Computed values

Compound  Space group  System  Theory  Remark  Result
MoNbSe₈W₂  Pmm2, no. 25  uniaxially strained by -1.2% along [001]  PBE+D3(BJ)  -  distance from W to its farthest first-shell neighbor 2.544 angstrom; mean strain normal to the load axis 0.230 %
ordered AlP₀.₇₅As₀.₂₅  Amm2, no. 38  +2% (001) biaxial strain  GFN1-xTB (tight binding)  -  volume 21.8 Å³ per atom
w-aluminum nitride  -  -2.4% (101̄0) biaxial strain  GGA-PBE  -  electron effective mass 0.31 m_e
w-BN  P63mc  +1.5% uniaxial strain along [0001]  GGA-PBEsol  -  mean strain normal to the load axis -0.081 %
TaVC2  P4/mmm  on the lattice of TaNbC2  GGA-PBE  -  computed band gap 0.00 eV
L12 AuPd₃  Pm3̄m, no. 221  -  RPBE  -  volume 16.5 Å³ per atom
LiO₆RbTa₂  Amm2, no. 38  (001) biaxial strain, ε_∥ = -3%, ε_⊥ = 0  GGA-PBE  -  strain energy 33.02 meV per atom; average in-plane normal stress (+ tensile, − compressive) -14.03 GPa
ordered Ge₀.₅Si₁.₅C₃  Cm, no. 8  -  MACE-MPA-0 (machine-learned potential)  doubtful: this method may have relaxed the cell to another structure than the given one  E_form 0.45 eV per atom
AsO₄P  Pnma, no. 62  -  LDA  -  electron effective mass 1.19 m_e
MoN₄TiV₂  P3m1, no. 156  P3m1 atomic arrangement with 4% mixed pairs  GGA-PBEsol  -  E_form -1.25 eV per atom
GeSi₉TaW₄  I4mm, no. 107  -  GGA-PBE  -  volume 14.1 Å³ per atom
ordered In₀.₇₅Ga₀.₂₅P  Amm2, no. 38  +0.75% (001) biaxial strain  PET-MAD-S 1.6 (machine-learned potential)  -  strain energy 0.767 meV per atom; average in-plane normal stress (+ tensile, − compressive) 0.670 GPa
Ge₂O₈SiSn  C2, no. 5  +3% (100) biaxial strain  HSE06@PBE  -  computed band gap 4.75 eV
SSeW  P3̄m1, no. 164  -  SevenNet-l3i5+D3(BJ) (machine-learned potential)  -  volume 18.2 Å³ per atom
GeInSbTe4  -  sheet  PBE+rVV10L  doubtful  CBM depth below vacuum 4.89 eV
BaGaGeH  P3m1, no. 156  (112̄0) biaxial strain, ε_∥ = +4.5%, ε_⊥ = 0  GGA-PBE  without LO-TO splitting  highest-frequency Γ mode without LO–TO splitting 1039 cm^-1